DFT results

When near-interfacial V_O defect with one H atom added, a-ZrO2 on a-Al2O3 (z = 0.6 Å into amorphous ZrO2, with z = 0 at interface 1) is calculated with HISS (remark: one site in one model; a lower structure may be missing; the passivant doesn't stay bonded at the defect; a nearby site is lower; a lower state of another sort isn't counted; includes a wider rearrangement of the stack; its depth differs with its charge; not checked against measurements), the defect passivation energy, H2 molecule reference, mid-gap Fermi level of amorphous ZrO2 (negative = energy released) is -0.62 eV. When an N dangling bond + H, backed by two Si, near the interface of Si3N4 on polar GaN faces (2.5 Å into amorphous Si3N4 from interface 2 (N face, (000-1), of GaN)) is calculated with r2SCAN (remark: one site in one model; a lower structure may be missing; not checked against measurements), the passivation reaction energy E_r (products minus reactants) using H2 molecules as the reference, with the Fermi level halfway between the GaN band edges is -1.77 eV.